- double perovskite La2ZnPtO6, neutral vacancy on the lanthanum sublattice, La-rich: r2SCAN meta-GGA formation energy E_f 11.76 eV
- orthorhombic LiCuVO4, neutral vacancy on the copper sublattice, Cu-rich: r2SCAN meta-GGA formation energy E_f 2.72 eV
- DyRh2Si2 (space group I4/mmm), neutral Si vacancy, Si-rich: r2SCAN meta-GGA formation energy E_f 3.29 eV
- Ti4Mn2N (space group Fd-3m), neutral Ti vacancy, site 16c at 0 0 0, Ti-rich: r2SCAN meta-GGA (remark: ends as Mn on Ti's site beside a vacancy of Mn) formation energy E_f 1.63 eV
- D03-ordered Fe3Co, neutral vacancy on the iron sublattice, lattice site 4a (0 0 0), μ_Fe at the Fe-rich limit: r2SCAN meta-GGA formation energy E_f 1.69 eV
- BeSnP2 (space group I-42d, no. 122), neutral vacancy on the beryllium sublattice, Be-rich: r2SCAN meta-GGA formation energy E_f 3.61 eV
- ZnSc4N2S (space group P-6m2, no. 187), neutral vacancy on the scandium sublattice, 2g position, fractional coordinates 0, 0, 0.36, Sc-rich chemical potential: r2SCAN meta-GGA formation energy E_f 3.07 eV
- half-Heusler YPtSb, neutral vacancy on the yttrium sublattice, Y-rich: r2SCAN meta-GGA formation energy E_f 4.24 eV
- BaIn(BO3)F2 (space group P6_3/m, no. 176), neutral vacancy on the boron sublattice, B-rich: r2SCAN meta-GGA formation energy E_f 9.78 eV
- Ge(SO4)2 (space group C2/c), neutral O vacancy, site 8f at 0.15 0.42 0.58, O-rich: r²SCAN+rVV10 formation energy E_f 1.88 eV
- antiperovskite La3AlN, neutral vacancy on the aluminum sublattice, Al-rich: r²SCAN+rVV10 formation energy E_f 2.98 eV
- Ta2V3Si (space group P63/mmc), neutral Si vacancy, Si-rich: r2SCAN meta-GGA (remark: ends as V on Si's site beside a vacancy of V) formation energy E_f 3.85 eV
- V2NiRh5 (space group I4/mmm, no. 139), neutral vacancy on the rhodium sublattice, Wyckoff position 2b (0, 0, 0.5), in the Rh-rich limit: r2SCAN meta-GGA formation energy E_f 2.50 eV
- chalcopyrite ZnSnN2 (space group I-42d), neutral Zn vacancy, Zn-rich: r2SCAN meta-GGA formation energy E_f 5.28 eV
- Sc3MnGa3Ge2 (space group P-62m, no. 189), neutral vacancy on the scandium sublattice, Sc-rich: r2SCAN meta-GGA formation energy E_f 2.46 eV
- wurtzite-stannite Ag2ZnGeS4, neutral vacancy on the germanium sublattice, Ge-rich: r2SCAN meta-GGA formation energy E_f 3.86 eV
- ZnV2O4 (space group I4_1/a, no. 88), neutral vacancy on the zinc sublattice, Zn-rich: r²SCAN+U formation energy E_f 2.89 eV
- CaPtSi (space group P2_1/c, no. 14), neutral vacancy on the silicon sublattice, Si-rich: r2SCAN meta-GGA formation energy E_f 2.38 eV
- Ba2YFe3O8 (space group P4/mmm, no. 123), neutral vacancy on the iron sublattice, 2h site at (0.5, 0.5, 0.16), Fe-rich conditions: r²SCAN+U formation energy E_f 4.21 eV
- enstatite (MgSiO3), neutral vacancy on the silicon sublattice, 8c site (0.05, 0.73, 0.66), under Si-rich conditions: r2SCAN meta-GGA formation energy E_f 12.83 eV
- LaNbO3(TeO3) (space group P-1, no. 2), neutral vacancy on the oxygen sublattice, Wyckoff position 2i (0.0, 0.1, 0.79), O-rich limit: r2SCAN meta-GGA formation energy E_f 3.15 eV
- CoF2 (space group P4_2/mnm, no. 136), neutral vacancy on the fluorine sublattice, F-rich: r²SCAN+U formation energy E_f 5.87 eV
- PdBi (space group P6_3/mmc, no. 194), neutral vacancy on the bismuth sublattice, Bi-rich: r2SCAN meta-GGA formation energy E_f 1.93 eV
- ZnBe2Se3 (space group Cc, no. 9), neutral vacancy on the zinc sublattice, Zn-rich: r2SCAN meta-GGA formation energy E_f 3.80 eV